r2SCAN meta-GGA run on non-crystalline Ga-Zn oxide of metal composition Ga:Zn = 2:1, O atom (bonded to 2 Ga and 2 Zn; 2.67 Å from the defect) at interstitial H (charge -1; as H on metal; nearest metals Ga at 1.6 Å, Zn at 1.9 Å, Ga at 3.0 Å, Ga at 3.3 Å and Ga at 3.6 Å) (remark: such values missed their lab check; a learned potential made the glass; usually not the lowest form at this charge; includes a lasting rearrangement of the glass) finished: quadrupole coupling C_Q of ¹⁷O = 3.95 MHz, field-gradient asymmetry η = 0.68
r2SCAN meta-GGA run on non-crystalline Ga-Zn oxide of metal composition Ga:Zn = 5:1, O atom (bonded to 3 Ga at 1.86 to 1.99 Å), pristine, quenched model 5 (remark: such values missed their lab check; a learned potential made the glass) finished: quadrupole coupling C_Q of ¹⁷O = 5.72 MHz, field-gradient asymmetry η = 0.28
HSE06 on r2SCAN geometries run on non-crystalline In-Zn oxide of metal composition In:Zn = 1:5, O atom (bonded to 4 Zn at 1.95 to 2.01 Å), pristine, quenched model 6 (remark: such values missed their lab check; a learned potential made the glass) finished: quadrupole coupling C_Q of ¹⁷O = 1.44 MHz
r2SCAN meta-GGA run on non-crystalline In-Zn oxide of metal composition In:Zn = 2:1, O atom (bonded to 3 In and 1 Zn at 2.07 to 2.25 Å), pristine, quenched model 3 (remark: such values missed their lab check; a learned potential made the glass) finished: quadrupole coupling C_Q of ¹⁷O = -2.29 MHz, field-gradient asymmetry η = 0.34